* FeAg₂₄Sn₇ intermetallic in Imm2: r2SCAN largest atomic magnetic moment 3.25 μB, magnetisation μ0M 0.07 T, absolute value of the spin polarization at EF 7 %, energy change from FM to the most stable non-FM ordering 8 meV per magnetic atom
* Sr₃GeO₅ in I4/mcm: r2SCAN compression modulus 88 GPa
* Sc₅MgIn₃ intermetallic in P6₃/mcm: r2SCAN largest atomic magnetic moment 0.31 μB, magnetisation μ0M 0.09 T, absolute value of the spin polarization at EF 65 %, energy change from FM to the most stable non-FM ordering 26 meV per magnetic atom
* PtIn16Nb15O48 in R3: r2SCAN+rVV10 compression modulus 42 GPa
* hafnium copper oxide (Hf₃CuO) in Cmcm, (001)-oriented surface: r2SCAN+rVV10 surface formation energy 2.21 J/m²
* Sc8OsAu2 in C2/m, temperature: 300, doping: 20: r2SCAN n-type Nv*K* at 300 K and a carrier density of 10²⁰ cm⁻³ 7.3, Fermi surface complexity factor at 300 K for a hole concentration of 10²⁰ cm⁻³ 6.2, two-signed Seebeck coefficient S (T = 300 K) 35 μV/K
* LuAsSe(100) surface in Pnma: r2SCAN+rVV10 surface formation energy 0.58 J/m²
* Rh₆AgGa₅ intermetallic in Cmmm: r2SCAN shear modulus 78 GPa, E 207 GPa
* manganese aluminum chromium selenide (Mn₂AlCr₃Se₈) in R3̄m: HSE06 calculated band gap Eg 1.15 eV
* orthorhombic distrontium germanide in Pnma: r2SCAN total magnetic moment per atom 0.00 μ_B/atom
* Zr3SnO8 in P-1: r2SCAN shear modulus 81 GPa, E 214 GPa
* Sb₃AsTe₃ in R3m: r2SCAN calculated band gap Eg 0.00 eV